formula, system, theory, remark, molecular adsorption energy (negative if bound) [eV]
amorphous SiO2 with 4.1 OH/nm², "tris(dimethylamino)(methyl)silane adsorbed, 1.45 nm² cell", optB88-vdW//r2SCAN+rVV10, not checked against measurements; one patch of a glass that a learned potential made; the slab has a lower form, -1.46